Calculations on EuNbF6 (No. 166) with DFT-r2SCAN yield a formation energy from the elements of -3.6 eV/atom. With r2SCAN+rVV10, we obtain for Ga2BiP (I-42d) a formation energy from the elements of -0.2 eV/atom. Calculations on C10H12N2O2S (No. 2) with r2SCAN+rVV10 yield a formation energy from the elements of -0.2 eV/atom. With DFT-r2SCAN, we obtain for MgFe6Sn6 (P6/mmm) a formation energy from the elements of 0.1 eV/atom. With DFT-r2SCAN, we obtain for omega-FeCu2Al7 a formation energy from the elements of -0.2 eV/atom. With r2SCAN+rVV10, we obtain for NaGaBr4 (Pnma) a formation energy from the elements of -1.2 eV/atom. With DFT-r2SCAN, we obtain for Sc4PdCu2Al (No. 166) a formation energy from the elements of -0.5 eV/atom. With r2SCAN+rVV10, we obtain for NaScTe4 (No. 125) a formation energy from the elements of -0.9 eV/atom. Calculations on Ba2Ga3Ge (No. 25) with DFT-r2SCAN yield a formation energy from the elements of -0.6 eV/atom. With DFT-r2SCAN, we obtain for BaZn3Sn4O12 (Im-3) a formation energy from the elements of -1.9 eV/atom. Calculations on Li3PmHo2S6 (C2/m) with DFT-r2SCAN yield a formation energy from the elements of -2.1 eV/atom. Calculations on Na4PaNp3Se8 (No. 166) with r2SCAN+rVV10 yield a formation energy from the elements of -1.7 eV/atom. Calculations on Mg3MnAu4 (No. 123) with DFT-r2SCAN yield a formation energy from the elements of -0.5 eV/atom. With r2SCAN+U, we obtain for double perovskite Sr2CoUO6 a formation energy from the elements of -2.9 eV/atom. Calculations on Zn4Ta2O9 (No. 165) with DFT-r2SCAN yield a formation energy from the elements of -2.3 eV/atom. Calculations on Ca4Ir (No. 141) with DFT-r2SCAN yield a formation energy from the elements of -0.3 eV/atom. With DFT-r2SCAN, we obtain for HfMn2Pt5 (No. 139) a formation energy from the elements of -0.9 eV/atom. Calculations on Na2FeIO6 (No. 14) with DFT-r2SCAN yield a formation energy from the elements of -1.2 eV/atom. With r2SCAN+rVV10, we obtain for Ba3OSeS (No. 11) a formation energy from the elements of -2.5 eV/atom. Calculations on Ba3Pt7Al2 (No. 166) with DFT-r2SCAN yield a formation energy from the elements of -1.0 eV/atom. Calculations on Hf2ZrPt9 (P4/mmm) with DFT-r2SCAN yield a formation energy from the elements of -1.1 eV/atom. With r2SCAN+rVV10, we obtain for germanium monoxide (No. 44) a formation energy from the elements of -1.2 eV/atom. Experiment gives GeO (phase not stated) a formation enthalpy of -261.9 kJ/mol (298.15 K, brown form). With DFT-r2SCAN, we obtain for IrPt8 (I4/mmm) a formation energy from the elements of 0.0 eV/atom. Calculations on Ti6PtAs2 (No. 189) with DFT-r2SCAN yield a formation energy from the elements of -0.9 eV/atom.